Compound, Symmetry, System, Functional, ¹⁴N NQCC [MHz], Atomic spin population (Voronoi partitioning) [electrons]
wurtzite GaN, P63mc, "Li on Ga's site next to Sn on Ga's site, charge 0, spin 1/2, about C1 symmetry, nucleus: N with 4 Ga at 1.95 Å, 2.99 Å from the atom with the most spin", r2SCAN on HSE06 geometries, 0.22, 0.053
aluminum nitride (AlN), -, "pair made of a Ca-for-Al substitution and a Ca-for-Al substitution, charge -1, spin 1/2, about Cs symmetry, nucleus: N with 2 Al at 1.84 Å and 2 Ca at 2.21 to 2.27 Å, with the most spin", r2SCAN on HSE06 geometries, 5.64, 0.734
h-boron nitride, -, "pair made of antisite B on the N sublattice and an Al-for-B substitution, at the measured lattice, charge +1, spin 1/2, about Cs symmetry, nucleus: N with 3 B at 1.45 Å, 3.13 Å from the atom with the most spin", r2SCAN on HSE06 geometries, 0.18, 0.016